We ran HSE06@PBE on SnMg2O4(010) surface (Pbam) (14.7 Å film) and found that its calculated band gap is 4.68 eV.

We ran r2SCAN on SnGeSi2O8 (C2) and found that its calculated band gap is 3.93 eV.

We ran HSE06@PBE on ZrSi2N4 (P21/m) and found that its calculated band gap is 3.28 eV.

We ran PBE on YInGaAlN4 (Cm) and found that its calculated band gap is 1.27 eV.